DFT results

Within the RPA on the spins' coupling (on r2SCAN+U's orbitals), Mo2CaO4 in Fd-3m is found to have an E_AFM − E_FM (RPA) of -139 meV per magnetic atom. NiRb2F4 in I4/mmm was studied in the RPA on the spins' coupling (on r2SCAN+U's orbitals), where its E_AFM − E_FM (RPA) equals -36 meV per magnetic atom and its exchange coupling J through a single anion (RPA) equals -8.9 meV.